When GaB2P3 [#119] is calculated with MS2 (remark: doubtful: it includes the strain energy of another functional's geometry), the E_f is -0.27 eV atom⁻¹.
When Al4SbP3 [P-43m] is calculated with PBE+D3(BJ), the E_f is -0.42 eV atom⁻¹.
When Pt2Ga3 [P-3m1] is calculated with PBE (remark: doubtful: it includes the strain energy of another functional's geometry), the E_f is -0.57 eV atom⁻¹.
When SrMg2Bi2 [#164] is calculated with PET-MAD-S 1.6 (machine-learned potential), the E_f is -0.77 eV atom⁻¹.
We ran PBE on InAl2N3 [P3m1] and found that its E_f is -0.78 eV atom⁻¹.
We ran PBEsol on β-F2Pb and found that its E_f is -2.36 eV atom⁻¹. Experimentally, it has a formation enthalpy of -676.13 kJ/mol (beta).
We ran PET-OMAD-S (machine-learned potential) on NaLi3Te2 [Pn-3m] and found that its E_f is -0.95 eV atom⁻¹.
When InBPSb [P3m1] is calculated with RPBE, the E_f is 0.14 eV atom⁻¹.
When SiC [P63/mmc] is calculated with PBEsol, the E_f is 0.43 eV atom⁻¹. Experimentally, SiC (phase not stated) has a formation enthalpy of -65.3 kJ/mol (298 K, marked uncertain).
We ran PBEsol on half-Heusler LuNiSb [F-43m] and found that its E_f is -0.90 eV atom⁻¹.
When Au2CuAl [#119] is calculated with r2SCAN, the E_f is -0.25 eV atom⁻¹.
When La3YN [#221] is calculated with r2SCAN, the E_f is -0.56 eV atom⁻¹.
We ran r2SCAN+SOC on TiMo2Pt [#131] (remark: doubtful: it includes the strain energy of another functional's geometry) and found that its E_f is -0.34 eV atom⁻¹.
We ran PET-OMat-S (machine-learned potential) on Ti2Li [P63/mmc] and found that its E_f is 0.36 eV atom⁻¹.
When InAlNSb [R3m] is calculated with r2SCAN, the E_f is -0.09 eV atom⁻¹.
When ZrNbCN [I41md] is calculated with PBE, the E_f is -1.22 eV atom⁻¹.
We ran PBEsol on CuIr [P-3m1] and found that its E_f is 0.11 eV atom⁻¹.
When ZrNb3C4 [#47] is calculated with PET-MAD-S 1.6 (machine-learned potential), the E_f is -0.78 eV atom⁻¹.
We ran LDA on NbRuPtIr [#99] and found that its E_f is -0.20 eV atom⁻¹.
We ran PBEsol on VCl2 [#225] and found that its E_f is -0.77 eV atom⁻¹. Experimentally, VCl2 (P-3m1) has a formation enthalpy of -462 kJ/mol.
When alpha-GeTe is calculated with MACE-MPA-0 (machine-learned potential), the E_f is -0.12 eV atom⁻¹. Measurements on GeTe (R3m) find a formation enthalpy of -7.8 kcal/mol (298 K).
When HfWN2 [#187] is calculated with PBE, the E_f is -0.88 eV atom⁻¹.
We ran PBEsol on Sc4AgRh3 [#229] and found that its E_f is -0.78 eV atom⁻¹.
When A15 Mo3Ge is calculated with r2SCAN, the E_f is -0.15 eV atom⁻¹. Experiment gives it a formation enthalpy of -21 kJ/mol.